Simulation summary

| Compound | System | Method | Remark | Result |
|---|---|---|---|---|
| HfO$_{2}$ in non-crystalline form | reaction Hf-O + NH3 → Hf-NH2 + H-O of one molecule with one Hf-O bond, at one 2.04 Å bond picked as typical, with the attacked Hf bonded to 6 O, and the leaving O to 3 Hf at angles of 103° and 140° to the bond | PBE0-D3(BJ) on r²SCAN+rVV10 geometries | barely checked against measurements; a learned potential made the glass; other bonds change too; probably about 0.2 eV too low, to judge by coupled cluster on molecules; the search is unsure in glasses with a metal; the attacked bond doesn't fully break; counted from a lower form of the glass | E(TS) − E(free molecule) − E(empty glass) 2.77 eV |
| clean Ru(0001) | reaction TaCl5 → TaCl4* + Cl* at a full inhibitor layer of aniline (bound by aniline → C6H6N* + ½ H2; 1.9 per nm²), less one molecule per cell,, 1.57 nm² cell | rev-vdW-DF2//r²SCAN+rVV10 | not checked against measurements | apparent activation energy relative to the separated reactants -3.23 eV; energy barrier with respect to the adsorbed state 0.33 eV; change in transition-state energy due to the inhibitor (inhibited − uninhibited, most favorable site on each) 0.11 eV; ΔE$_{r}$ for forming the adsorbed products from the non-interacting reactants -4.08 eV |